Simulation summary

HfZrO4 (hafnium zirconate) [Pc] was studied in r²SCAN+D3(BJ)-ATM, where its energy of mixing from ZrO2 and HfO2 in the Pca21 structure equals 0.025 meV/atom.